When AcLiAsH (P4/nmm, No. 129) is calculated with r2SCAN shifted to the HSE06 gap, the refractive index at 589 nm (across c) is 3.72 and the refractive index at 589 nm (along c) is 4.60.

When UBi2NaSe6 (R3, No. 146) is calculated with r2SCAN+rVV10 shifted to the HSE06 gap, the refractive index at 589 nm (across c) is 4.03 and the refractive index at 589 nm (along c) is 4.13.

We ran r2SCAN+rVV10 shifted to the HSE06 gap on ordered SnI1.75Br0.25 (P3m1, No. 156) and found that its refractive index at 589 nm (across c) is 2.90 and its refractive index at 589 nm (along c) is 2.81.

We ran r2SCAN+rVV10 shifted to the HSE06 gap on TlAu2P (I-42d, No. 122) and found that its refractive index at 589 nm (across c) is 4.45 and its refractive index at 589 nm (along c) is 3.26.